First-principles data

When the (100) surface of BaZnIn3 (I4mm) (4.7 Å film) is calculated with SCAN+rVV10, the DOS near EF (about ±0.2 eV) is 0.521 states/eV per atom. When Ag₄Cu (#123) is calculated with PBEsol, the DOS near EF (about ±0.2 eV) is 0.271 states/eV per atom. We ran PBEsol on the (110) Ag₂Cu₃ surface (#123) (7.9 Å film) (remark: doubtful) and found that its DOS near EF (about ±0.2 eV) is 0.344 states/eV per atom. When the (110) surface of MgRh5Zn4 (P4/mmm) (8.5 Å film) is calculated with HISS (remark: doubtful), the DOS near EF (about ±0.2 eV) is 0.320 states/eV per atom. When AuCu3-type uranium trialuminide is calculated with PBEsol+SOC (remark: not the ground state), the DOS near EF (about ±0.2 eV) is 1.602 states/eV per atom, the maximum site-projected spin moment is 1.473 Bohr magnetons and the magnitude of the largest atomic orbital magnetic moment is 1.548 Bohr magnetons. When the (100) HfTaN surface (#129) (4.9 Å film) is calculated with HSE06, the DOS near EF (about ±0.2 eV) is 0.475 states/eV per atom. When the (311) La₂NiGa₆ surface (#225) (10.6 Å film) is calculated with PBEsol, the DOS near EF (about ±0.2 eV) is 0.444 states/eV per atom. We ran BEEF-vdW on the (100) surface of Au8Ga3Sn2 (C2/m) (6.7 Å film) (remark: doubtful) and found that its DOS near EF (about ±0.2 eV) is 0.379 states/eV per atom. We ran r2SCAN on a (100) film of CaNiPN (about 7 Å thick (on the ordered crystal's own axes), with Pb for the outermost Ca) and found that its DOS near EF (about ±0.2 eV) is 0.413 states/eV per atom. We ran r2SCAN on the (001) surface of Ca3RhCu (Pmmn) (12.9 Å film) and found that its DOS near EF (about ±0.2 eV) is 0.373 states/eV per atom. When Mn₃B₂ (#127) is calculated with r2SCAN, the DOS near EF (about ±0.2 eV) is 0.539 states/eV per atom, the spin polarization around the Fermi energy is 48.62 % and the maximum site-projected spin moment is 2.076 Bohr magnetons. When the (110) RhNi₄ surface (#139) (5.4 Å film) is calculated with PBEsol, the DOS near EF (about ±0.2 eV) is 1.714 states/eV per atom, the spin polarization around the Fermi energy is -46.94 % and the maximum site-projected spin moment is 0.749 Bohr magnetons. When the (10-10) surface of CaMgIn (P-62m) (13.8 Å film) is calculated with HSE06 (remark: doubtful), the DOS near EF (about ±0.2 eV) is 0.457 states/eV per atom. We ran r2SCAN on HfTiSi (P-62m) and found that its DOS near EF (about ±0.2 eV) is 0.458 states/eV per atom. We ran TASK on Rh₂NiAl₄ (#166) and found that its DOS near EF (about ±0.2 eV) is 0.246 states/eV per atom. We ran r²SCAN+rVV10 on the (010) La₂Fe₂Al₂C surface (#12) (10.5 Å film) and found that its DOS near EF (about ±0.2 eV) is 0.712 states/eV per atom.